PBEsol gives CoNiSn2 (P-3m1) a D_calc of 8.880 g/cm3, a mean nearest-neighbour (NN) spacing of 2.556 Å, an a-axis lattice constant of 3.879 Å, a unit-cell parameter c of 5.095 Å and a ⟨d⟩ from the Ni site to its 8 NNs of 2.578 Å.